Calculated properties

Tl2Au2P2Se6 (C2/m)
functional: r2SCAN+rVV10
ρ_calc: 7.11 g/cm3
formation energy with respect to competing phases: -9 meV atom⁻¹
cohesive energy Ec: 3.22 eV/atom